With hybrid DFT (HSE06), we obtain for Mn substituting for Ti (site 2 of 2) in Ti3CrN4 in Pmmm (1 in 12) a mean density of states in a window of roughly ±0.4 eV centred on E$_F$ of 0.214 states/eV per atom, an electron spin polarization in an energy window around E$_F$ of -32.12 %, a cell spin magnetic moment of 14.28 μB and a largest single-site spin moment (m$_{max}$) of 4.064 μB.